non-crystalline InGaZnO4, O atom (bonded to 1 Ga and 2 Zn at 1.84 to 1.97 Å), non-defective cell, melt-quench realization 2 by r2SCAN with semicore states (remark: such values missed their lab check; a learned potential made the glass) -> ¹⁷O quadrupolar coupling constant C_Q 5.93 MHz